DFT results

Crystal, Functional, Remark, k_min(300 K) in the Cahill-Pohl model [W/mK], Cahill-Pohl minimum thermal conductivity at high temperature [W/mK], Longitudinal elastic wave speed [km/s], Transverse sound velocity v_t [km/s]
amorphous Si oxynitride with 73% N, r2SCAN+rVV10, a learned potential made the glass, 1.5, 2.2, 9.27, 5.24
amorphous Si69P16B15 oxide, r2SCAN+rVV10, a learned potential made the glass; the cells have voids, 0.98, 1.1, 5.44, 3.23